DFT results

tetragonal La5NaS8 [I-4, No. 82]; r2SCAN; Pugh's ratio B/G 1.94; longitudinal speed of sound 4.85 km s⁻¹; transverse elastic wave velocity v_t 2.68 km s⁻¹; v_m 2.99 km s⁻¹; Debye temperature (Θ_D) 309 K; lower limit of lattice thermal conductivity 0.68 W/(m K)
orthorhombic ScLaSe3 [Pnma, No. 62]; r2SCAN+rVV10; Pugh's ratio B/G 1.90; longitudinal speed of sound 4.59 km s⁻¹; transverse elastic wave velocity v_t 2.56 km s⁻¹; v_m 2.85 km s⁻¹; Debye temperature (Θ_D) 292 K; lower limit of lattice thermal conductivity 0.64 W/(m K)
Ta2NbMoS8 [Pmm2]; r2SCAN+rVV10 (remark: metallic, and in good metals electrons carry most of the heat); Pugh's ratio B/G 1.75; longitudinal speed of sound 4.08 km s⁻¹; transverse elastic wave velocity v_t 2.32 km s⁻¹; v_m 2.58 km s⁻¹; Debye temperature (Θ_D) 286 K; lower limit of lattice thermal conductivity 0.67 W/(m K)
rhombohedral GaZn2Au4Ca [R-3m, No. 166]; r2SCAN (remark: metallic, and in good metals electrons carry most of the heat); Pugh's ratio B/G 5.96; longitudinal speed of sound 2.92 km s⁻¹; transverse elastic wave velocity v_t 1.08 km s⁻¹; v_m 1.23 km s⁻¹; Debye temperature (Θ_D) 138 K; lower limit of lattice thermal conductivity 0.40 W/(m K)
orthorhombic PdRhRuNb [Pmmm, No. 47]; r2SCAN (remark: metallic, and in good metals electrons carry most of the heat); Pugh's ratio B/G 1.86; longitudinal speed of sound 6.27 km s⁻¹; transverse elastic wave velocity v_t 3.50 km s⁻¹; v_m 3.90 km s⁻¹; Debye temperature (Θ_D) 474 K; lower limit of lattice thermal conductivity 1.2 W/(m K)
orthorhombic IrNiYLa [Amm2, No. 38]; r2SCAN (remark: metallic, and in good metals electrons carry most of the heat); Pugh's ratio B/G 3.10; longitudinal speed of sound 3.63 km s⁻¹; transverse elastic wave velocity v_t 1.73 km s⁻¹; v_m 1.94 km s⁻¹; Debye temperature (Θ_D) 206 K; lower limit of lattice thermal conductivity 0.50 W/(m K)
rhombohedral CaAl6S4O28H12 [R-3m, No. 166]; r2SCAN+rVV10; Pugh's ratio B/G 1.33; longitudinal speed of sound 7.12 km s⁻¹; transverse elastic wave velocity v_t 4.36 km s⁻¹; v_m 4.81 km s⁻¹; Debye temperature (Θ_D) 689 K; lower limit of lattice thermal conductivity 2.0 W/(m K)
tetragonal Zn4Au8Y [I4/mmm, No. 139]; r2SCAN (remark: metallic, and in good metals electrons carry most of the heat); Pugh's ratio B/G 5.20; longitudinal speed of sound 3.19 km s⁻¹; transverse elastic wave velocity v_t 1.25 km s⁻¹; v_m 1.41 km s⁻¹; Debye temperature (Θ_D) 163 K; lower limit of lattice thermal conductivity 0.47 W/(m K)
monoclinic Hf2BaF10 [C2/c, No. 15]; r2SCAN; Pugh's ratio B/G 2.38; longitudinal speed of sound 3.35 km s⁻¹; transverse elastic wave velocity v_t 1.74 km s⁻¹; v_m 1.95 km s⁻¹; Debye temperature (Θ_D) 234 K; lower limit of lattice thermal conductivity 0.62 W/(m K)
tetragonal Pt5Y2Si2 [P4/mmm, No. 123]; r2SCAN (remark: metallic, and in good metals electrons carry most of the heat); Pugh's ratio B/G 2.88; longitudinal speed of sound 4.34 km s⁻¹; transverse elastic wave velocity v_t 2.11 km s⁻¹; v_m 2.37 km s⁻¹; Debye temperature (Θ_D) 274 K; lower limit of lattice thermal conductivity 0.72 W/(m K)
ScTi4Zn5 [P4/mmm]; r2SCAN (remark: metallic, and in good metals electrons carry most of the heat); Pugh's ratio B/G 2.17; longitudinal speed of sound 5.47 km s⁻¹; transverse elastic wave velocity v_t 2.92 km s⁻¹; v_m 3.26 km s⁻¹; Debye temperature (Θ_D) 386 K; lower limit of lattice thermal conductivity 0.99 W/(m K)
cubic copper oxyselenite; r2SCAN; Pugh's ratio B/G 2.52; longitudinal speed of sound 4.51 km s⁻¹; transverse elastic wave velocity v_t 2.30 km s⁻¹; v_m 2.57 km s⁻¹; Debye temperature (Θ_D) 328 K; lower limit of lattice thermal conductivity 0.93 W/(m K)
tetragonal Zn2RuBaGe [P4/mmm, No. 123]; r2SCAN (remark: metallic, and in good metals electrons carry most of the heat); Pugh's ratio B/G 2.09; longitudinal speed of sound 4.47 km s⁻¹; transverse elastic wave velocity v_t 2.41 km s⁻¹; v_m 2.69 km s⁻¹; Debye temperature (Θ_D) 283 K; lower limit of lattice thermal conductivity 0.64 W/(m K)
monoclinic UCr2Rb2S6 [C2/m, No. 12]; r2SCAN+rVV10; Pugh's ratio B/G 2.01; longitudinal speed of sound 4.18 km s⁻¹; transverse elastic wave velocity v_t 2.29 km s⁻¹; v_m 2.55 km s⁻¹; Debye temperature (Θ_D) 261 K; lower limit of lattice thermal conductivity 0.57 W/(m K)
orthorhombic Au3La2 [Cmcm, No. 63]; r2SCAN (remark: metallic, and in good metals electrons carry most of the heat); Pugh's ratio B/G 5.76; longitudinal speed of sound 2.84 km s⁻¹; transverse elastic wave velocity v_t 1.07 km s⁻¹; v_m 1.21 km s⁻¹; Debye temperature (Θ_D) 122 K; lower limit of lattice thermal conductivity 0.32 W/(m K)
Zr2FePd9 [P4/mmm]; r2SCAN (remark: metallic, and in good metals electrons carry most of the heat); Pugh's ratio B/G 2.20; longitudinal speed of sound 5.27 km s⁻¹; transverse elastic wave velocity v_t 2.80 km s⁻¹; v_m 3.13 km s⁻¹; Debye temperature (Θ_D) 374 K; lower limit of lattice thermal conductivity 0.97 W/(m K)
cubic IrRuTaMg [F-43m, No. 216]; r2SCAN; Pugh's ratio B/G 1.75; longitudinal speed of sound 5.48 km s⁻¹; transverse elastic wave velocity v_t 3.12 km s⁻¹; v_m 3.47 km s⁻¹; Debye temperature (Θ_D) 418 K; lower limit of lattice thermal conductivity 1.1 W/(m K)
BaCa2Zn2Ge2 [R-3m]; r2SCAN (remark: metallic, and in good metals electrons carry most of the heat); Pugh's ratio B/G 1.60; longitudinal speed of sound 3.96 km s⁻¹; transverse elastic wave velocity v_t 2.31 km s⁻¹; v_m 2.56 km s⁻¹; Debye temperature (Θ_D) 261 K; lower limit of lattice thermal conductivity 0.56 W/(m K)
orthorhombic Cu4La3 [Cmcm, No. 63]; r2SCAN (remark: metallic, and in good metals electrons carry most of the heat); Pugh's ratio B/G 5.01; longitudinal speed of sound 3.29 km s⁻¹; transverse elastic wave velocity v_t 1.31 km s⁻¹; v_m 1.48 km s⁻¹; Debye temperature (Θ_D) 157 K; lower limit of lattice thermal conductivity 0.42 W/(m K)
tetragonal AlSr3SbO7 [I4mm, No. 107]; r2SCAN; Pugh's ratio B/G 1.57; longitudinal speed of sound 6.38 km s⁻¹; transverse elastic wave velocity v_t 3.74 km s⁻¹; v_m 4.15 km s⁻¹; Debye temperature (Θ_D) 524 K; lower limit of lattice thermal conductivity 1.4 W/(m K)
tetragonal PtPdSr2N [P4/mmm, No. 123]; r2SCAN (remark: metallic, and in good metals electrons carry most of the heat); Pugh's ratio B/G 2.04; longitudinal speed of sound 4.09 km s⁻¹; transverse elastic wave velocity v_t 2.23 km s⁻¹; v_m 2.49 km s⁻¹; Debye temperature (Θ_D) 265 K; lower limit of lattice thermal conductivity 0.61 W/(m K)
La7Sb [Fm-3m]; r2SCAN (remark: metallic, and in good metals electrons carry most of the heat); Pugh's ratio B/G 1.61; longitudinal speed of sound 2.99 km s⁻¹; transverse elastic wave velocity v_t 1.74 km s⁻¹; v_m 1.93 km s⁻¹; Debye temperature (Θ_D) 179 K; lower limit of lattice thermal conductivity 0.35 W/(m K)
tetragonal Mg4YCa3 [P4/mmm, No. 123]; r2SCAN (remark: metallic, and in good metals electrons carry most of the heat); Pugh's ratio B/G 1.63; longitudinal speed of sound 5.11 km s⁻¹; transverse elastic wave velocity v_t 2.97 km s⁻¹; v_m 3.30 km s⁻¹; Debye temperature (Θ_D) 315 K; lower limit of lattice thermal conductivity 0.63 W/(m K)
La8PSe4S3 [R-3m]; r2SCAN+rVV10 (remark: metallic, and in good metals electrons carry most of the heat); Pugh's ratio B/G 1.89; longitudinal speed of sound 4.74 km s⁻¹; transverse elastic wave velocity v_t 2.64 km s⁻¹; v_m 2.94 km s⁻¹; Debye temperature (Θ_D) 292 K; lower limit of lattice thermal conductivity 0.62 W/(m K)